First-principles data

formula & symmetry & system & functional & remark & result \\
\hline
GaGeO3 & P-31m & oxygen-site fluorine, in the growth that favours it most & r2SCAN with HSE06 band edges & - & formation energy with Fermi level in mid gap 0.46 eV \\
enstatite (magnesium metasilicate) & - & magnesium-site lithium, site 8c at 0.14 0.12 0.51 & r2SCAN with HSE06 band edges & further charges may be stable & transition level above valence band (0/-1) 2.06 eV; transition level below conduction band (0/-1) 4.71 eV \\
CaGa2O4 & P21/c & Si on Ga's site, site 4e at 0.29 0.61 0.62, in the growth that favours it most & r2SCAN with HSE06 band edges & - & formation energy with Fermi level in mid gap -0.78 eV \\
diamond-cubic silicon & - & migration of the B_Si–Va_Si pair, charge state 0, unpaired electrons: 1 & HSE06 & this method missed its lab check & migration barrier (in all three dimensions) 2.55 eV \\
HZO (HfZrO4) & Pc & defect pair of hafnium-site magnesium and hafnium-site silicon, an ordered alloy & PBE0 & the host may rearrange around Mg_Hf–Si_Hf(0) & binding energy (positive if they attract) (Mg_Hf(-1) + Si_Hf(+1) → Mg_Hf–Si_Hf(0)) 1.78 eV \\
AgCr2Te4 & Fd-3m & (111) facet, terminated by Cr over Ag & r2SCAN+rVV10 & - & work function 3.88 eV \\
Y2O2.812Se0.188 & Ia-3 & random substitutional alloy & HSE06 & - & calculated band gap with spin-orbit coupling 4.17 eV \\
MgIr2 & P63/mmc & (10-12) facet, terminated by Mg over 2 Ir, Mg and Ir & r2SCAN & - & outer atoms move out from slab middle (Mg) -0.32 Å \\
vanadia (V2O5) & C2/m & oxygen-site fluorine, site 4i at 0.15 0 0.48, in equilibrium with the phases into which the crystal would decompose & r2SCAN+rVV10 with HSE06 band edges & further charges may be stable & formation energy with Fermi level at valence band top (charge +1) -1.99 eV; formation energy with Fermi level at valence band top (charge 0) 0.63 eV \\
Sr2PtIn2 & C2/m & (100) facet, terminated by In over Sr and In & r2SCAN & - & outer atoms move out from slab middle (In) 0.13 Å \\
Cr3RhN & Pm-3m & (111) facet, terminated by half a plane of N over Cr3Rh & r2SCAN & - & outer atoms move out from slab middle (N) -0.19 Å \\
L12 Pt3Ag & Pm-3m & dilute-limit Pd incorporation & r2SCAN & it replaces Ag; with a chemical potential of -0.16 eV for the replaced atom & heat of solution from its element -0.41 eV \\